Simulation summary

FrCoPO4 (Pna21, #33)
functional: r2SCAN+U
shortest P–O bond length: 1.53 angstrom
shortest Co–O bond length: 1.95 angstrom
shortest Fr–O bond length: 3.10 angstrom

HoOF (R-3m, #166)
functional: r²SCAN
V_zz(O): -0.53 ×10²¹ V/m²
asymmetry parameter η of the O EFG tensor: 0.00
magnitude of C_Q(O): 0.331 MHz
highest-frequency O NQR line: 0.099 MHz
V_zz(F): 1.07 ×10²¹ V/m²
asymmetry parameter η of the F EFG tensor: 0.00

SrTc2O8 (R-3, #148)
functional: HSE
theoretical direct gap E_g^dir: 4.69 eV
theoretical band gap in the presence of spin-orbit coupling: 4.65 eV

SrCaAgIn (F-43m, #216)
functional: r²SCAN
plasma frequency ω_p: 4.92 eV
Fermi velocity v_F (rms): 6.32 ×10⁵ m/s
ρλ: 13.5 ×10⁻¹⁶ Ω m²

Sc3Ru3SiAs2 (P-62m, #189)
functional: r²SCAN
average interband contribution to Im(ε) in the 800–2500 nm range: 8.9

Y2MgInC (P4/mmm, #123)
functional: r²SCAN
shortest Mg–C bond length: 2.21 angstrom
shortest Y–C bond length: 2.48 angstrom
shortest Y–In bond length: 3.32 angstrom

TmNiGa (Pnma, #62)
functional: r²SCAN
magnitude of C_Q(Ga): 25.4 MHz
highest-frequency Ga NQR line: 12.7 MHz

Tl2USnS4 (P2/m, #10)
functional: r2SCAN+rVV10 shifted to the HSE06 gap
theoretical blueshift of the absorption onset from the bandgap: 0.62 eV
threshold energy for direct absorption of 10 per micrometer: 2.33 eV
direct absorption coefficient at 589 nm: 3.8 per μm
ideal solar cell efficiency η (thickness L = 0.5 μm, direct absorption): 15.4 %

Sn2P2S6 (Pc)
functional: r²SCAN
average Bader charge of Sn: 1.14 e
average Bader charge of P: 1.34 e
average Bader charge of S: -0.83 e

Hf3PdAl3Si2 (P-62m, #189)
functional: r²SCAN
ε_2 at 3 eV excluding the intraband (Drude) term: 17
ε_2 at 5 eV excluding the intraband (Drude) term: 11

Cs2CaU2O7 (I4/mmm, #139)
functional: r2SCAN+U
hull distance: 44 meV atom⁻¹
mass per unit volume: 6.65 g/cm3

Ba6BiP2Br3 (C2/m, #12)
functional: r2SCAN+rVV10
hull distance: 32 meV atom⁻¹
crystal binding energy relative to isolated atoms: 4.07 eV per atom
mass per unit volume: 4.76 g/cm3
formation energy per atom including spin-orbit coupling: -1.784 eV per atom